Computed values

[diffusion Monte Carlo on cohesion (with LDA's fixed nodes)] trigonal SrCa2Sb2 in P-3m1: cohesive energy by diffusion Monte Carlo = 3.31 eV per atom
[diffusion Monte Carlo on cohesion (with LDA's fixed nodes)] tetragonal ordered AlSb0.5P0.5 in P-4m2: cohesive energy by diffusion Monte Carlo = 3.67 eV per atom
[diffusion Monte Carlo on cohesion (with LDA's fixed nodes)] tetragonal CaB2C2 in I4/mcm: cohesive energy by diffusion Monte Carlo = 6.23 eV per atom
[diffusion Monte Carlo on cohesion (with LDA's fixed nodes)] rhombohedral RbNa2YI6 in R3: cohesive energy by diffusion Monte Carlo = 3.14 eV per atom
[diffusion Monte Carlo on cohesion (with LDA's fixed nodes)] rhombohedral ordered MgSe0.5S0.5 in R3m: cohesive energy by diffusion Monte Carlo = 3.73 eV per atom
[diffusion Monte Carlo on cohesion (with LDA's fixed nodes)] alpha-elemental boron: cohesive energy by diffusion Monte Carlo = 6.011 eV per atom [observed: B (phase not stated): cohesive energy = 5.81 eV per atom]
[diffusion Monte Carlo on cohesion (with LDA's fixed nodes)] Cs2Ca2TeO6 in C2/m: cohesive energy by diffusion Monte Carlo = 4.25 eV per atom
[diffusion Monte Carlo on cohesion (with LDA's fixed nodes)] monoclinic Sr5Si2N6 in C2/c: cohesive energy by diffusion Monte Carlo = 4.78 eV per atom
[diffusion Monte Carlo on cohesion (with LDA's fixed nodes)] trigonal PbMg2Cl6 in P-31m: cohesive energy by diffusion Monte Carlo = 3.47 eV per atom
[diffusion Monte Carlo on cohesion (with LDA's fixed nodes)] rutile GeO2 in P42/mnm: cohesive energy by diffusion Monte Carlo = 5.06 eV per atom [observed: cohesive energy = 340.9 kcal/mol (rutile)]
[diffusion Monte Carlo on cohesion (with LDA's fixed nodes)] tetragonal SrB2C2 in I4/mcm: cohesive energy by diffusion Monte Carlo = 6.17 eV per atom
[diffusion Monte Carlo on cohesion (with LDA's fixed nodes)] trigonal BaSr2MgSi2O8 in P-3m1: cohesive energy by diffusion Monte Carlo = 6.04 eV per atom
[diffusion Monte Carlo on cohesion (with LDA's fixed nodes)] orthorhombic lithium cyanide (LiCN) in Pnma: cohesive energy by diffusion Monte Carlo = 5.045 eV per atom
[diffusion Monte Carlo on cohesion (with LDA's fixed nodes)] orthorhombic Ba3AlSb3 in Cmce: cohesive energy by diffusion Monte Carlo = 3.56 eV per atom
[diffusion Monte Carlo on cohesion (with LDA's fixed nodes)] Li2O in Fm-3m: cohesive energy by diffusion Monte Carlo = 4.023 eV per atom [observed: cohesive energy = 1168 kJ/mol (atomization energy of the solid, per formula unit)]
[diffusion Monte Carlo on cohesion (with LDA's fixed nodes)] monoclinic LiHC2O2 in P21/c: cohesive energy by diffusion Monte Carlo = 5.25 eV per atom
[diffusion Monte Carlo on cohesion (with LDA's fixed nodes)] rhombohedral Mg3Al2Se6 in R3: cohesive energy by diffusion Monte Carlo = 3.75 eV per atom
[diffusion Monte Carlo on cohesion (with LDA's fixed nodes)] BaCa2MgSi2O8 in P-3: cohesive energy by diffusion Monte Carlo = 6.042 eV per atom
[diffusion Monte Carlo on cohesion (with LDA's fixed nodes)] tetragonal rubidium hexabromotellurate(IV) (Rb2TeBr6) in I4/m: cohesive energy by diffusion Monte Carlo = 2.47 eV per atom
[diffusion Monte Carlo on cohesion (with LDA's fixed nodes)] Y4MgS7 in Cm: cohesive energy by diffusion Monte Carlo = 5.54 eV per atom
[diffusion Monte Carlo on cohesion (with LDA's fixed nodes)] anti-Ruddlesden-Popper Sr4Sb2O: cohesive energy by diffusion Monte Carlo = 3.84 eV per atom
[diffusion Monte Carlo on cohesion (with LDA's fixed nodes)] monoclinic lithium nitridoborate: cohesive energy by diffusion Monte Carlo = 4.37 eV per atom
[diffusion Monte Carlo on cohesion (with LDA's fixed nodes)] cubic anhydrous ammonia (NH3) in P213: cohesive energy by diffusion Monte Carlo = 3.32 eV per atom
[diffusion Monte Carlo on cohesion (with LDA's fixed nodes)] orthorhombic BaTe2O6 in Cmcm: cohesive energy by diffusion Monte Carlo = 4.05 eV per atom